crystal, space group, case, method, remark, maximum zone-center phonon frequency (no LO-TO splitting) [cm⁻¹]
TaAu5, C2/m, -, PET-OMAD-S (machine-learned potential), without LO-TO splitting, 161
CuNiP (copper nickel phosphide), F-43m, -, r²SCAN, without LO-TO splitting, 327
intermetallic MgHfAg2, Fm-3m, -, LDA, without LO-TO splitting, 246
MgTlAs, P4/nmm, -, LDA, without LO-TO splitting, 276
KLiPdCl6, P312, -2.4% biaxial strain in the (11-20) plane, PBEsol, without LO-TO splitting, 353
In2Al2PAs3, P-4m2, ε_biax = -1% in the (110) plane, HSE06, without LO-TO splitting, 379
Li2SiTe3, Cc, -, PBEsol, without LO-TO splitting, 391
cubic BaMoO3, -, -0.5% [001] uniaxial strain, r²SCAN, without LO-TO splitting, 546
CaPtSn2Si (calcium platinum tin silicide), I4mm, -, PET-OMat-S (machine-learned potential), without LO-TO splitting, 383
intermetallic CaMgGa3, I-4m2, fixed CaZnGa3 cell, r²SCAN, without LO-TO splitting, 296
MoP2, Cmc21, -, HSE06, without LO-TO splitting, 559
CdCu2SiS4, Pmn21, -, PBEsol, without LO-TO splitting, 512